Simulation summary

Sc2RuSn [P4/mmm] by r²SCAN -> quadrupole coupling size (Ru) 125 MHz, highest NQR line (Ru) 37.5 MHz, field gradient Vzz (Sn) -13.0 ×10²¹ V/m², field gradient's asymmetry (Sn) 0.00
Zr3Zn4 [I4/mmm] by r²SCAN -> electrons per atom (filled shells, Zr 4d) 3.4, band centre from the Fermi level (filled shells, Zr 4d) -1.52 eV, electrons per atom (filled shells, Zn 3d) 10, band centre from the Fermi level (filled shells, Zn 3d) -7.50 eV